Simulation summary

NiCu₃ (space group #166), (0001) in-plane biaxial strain of -1% | PBEsol | cell volume per atom 10.9 Å^3/atom